DFT results

formula & symmetry & system & theory & remark & mean density of states in a window of roughly ±0.4 eV centred on E$_F$ [states/eV per atom] \\
\hline
Ba2Au3Ge & Pmm2 & - & DFT-PBEsol & - & 0.531 \\
As1 Ga2 In4 N5 & #1 & Ga$_{i}^{0}$ center, simulation box of 24 atoms & BEEF-vdW & doubtful: a label or description may not fit the structure that was computed & 0.159 \\
As3 La8 P1 Se4 & #166 & - & DFT (r2SCAN) & - & 0.422 \\
gold nickel selenide AuNi$_5$Se$_8$ & #119 & Te$_{Se}$ center (next to 1 Au and 3 Ni), 1/16 substitution & hybrid DFT (HSE06) & - & 0.442 \\